First-principles data

Task: estimate the LAK on r2SCAN geometries result for an O atom (bonded to 1 In, 1 Ga and 1 Zn; 3.66 Å from the defect) at an O vacancy (charge +2; the missing O was bonded to 1 In, 1 Ga and 1 Zn; nearest metals Ga at 1.8 Å, Zn at 1.8 Å, In at 2.2 Å, Zn at 2.8 Å and Zn at 3.3 Å) in amorphous InGaZnO4 of low density (5.53 g/cm³) (remark: such values missed their lab check; a learned potential made the glass; the sign means little, as η is near 1).
Answer: ¹⁷O C_Q -3.51 MHz